DFT results

r²SCAN+U gives Mg15V2O18 (magnesium vanadium oxide) [C2/m] a density ρ of 3.75 g/cc and a formation energy with respect to competing phases of 30 meV atom⁻¹.